DFT results

1. tetragonal Mn₂Ga₅ (No. 127), vanadium replacing manganese, substitution level 1/12: PBEsol substitution energy -0.19 eV
2. HfZr3NbN5 (I4mm), neutral Hf-on-Zr antisite (site 2 of 3), 50-atom cell, from the pure elements: PBEsol formation energy 0.06 eV
3. tetragonal RhPt (No. 141), neutral platinum antisite on the rhodium site, 32-atom cell, Pt-rich growth conditions: r²SCAN formation energy 0.02 eV
4. AgCo3CuAl3 (P4mm): SevenNet-l3i5 (machine-learned potential) (remark: doubtful: it relaxed to a cell whose proportions differ from the given one's by over 8%) V/N 13.4 Å3/atom
5. monoclinic CoPdNi₂Si₄ (No. 6), platinum replacing nickel (6-fold site), Pt doping level: 25%: HSE06 density of electronic states g(E) within roughly 0.4 eV on either side of the Fermi level 0.192 states/eV per atom
6. Sb6STe8 (Cm), neutral Te vacancy (site 5 of 5), 30-atom cell: HSE06+D3(BJ) calculated largest gap near E_F 0.779 eV, calculated occupied-unoccupied gap 0.779 eV
7. Sc3PdO (Cmcm), neutral Sc vacancy (15-fold site), 30-atom cell, from the pure elements: vdW-DF2 (remark: doubtful: it includes the strain energy of another functional's geometry) formation energy 1.33 eV
8. (100)-oriented orthorhombic Cu₂Zn₃ surface (No. 43), film thickness 4.3 Å: HSEsol vacuum work function 4.55 eV